At the HSE06 level, orthorhombic cobalt phosphoselenide (Pbca) shows a theoretical minimum direct band gap of 1.79 eV and a theoretical energy gap including spin-orbit interaction of 1.46 eV.

At the r2SCAN level, the (101) surface of NaMgZnAlTe4 (I-4) (remark: may be polar) shows a specific surface energy of 0.40 J/m2.

At the r2SCAN level, the (10-17) rhombohedral HgZr(BO$_{3}$)$_{2}$ surface (R-3) shows a specific surface energy of 0.72 J/m2.

At the HSE06 level, tetragonal Ag$_{2}$BeGeSe$_{4}$ (I-4) shows a hole Fermi surface complexity factor (HSE06) of 1.2, a HSE06 hole effective mass along the lightest direction of 0.43 m0, a largest eigenvalue of the HSE06 hole effective mass tensor of 0.73 m0, a minimum same-k energy spacing between the topmost valence band and the next near the valence band maximum in HSE06 of 0.20 eV, an assured hole complexity factor calculated with the HSE06 hybrid functional of 1.2 and an assured valence-band density of states effective mass at the HSE06 level of 0.67 m0.